First-principles data

Ba2Sr4Al3Sb3O18 (P-3m1)
functional: evGW0
calculated band gap: 4.91 eV

Cs2CuSbSe4 (I-4), (101) facet
functional: r2SCAN
surface energy σ: 0.20 J/m^2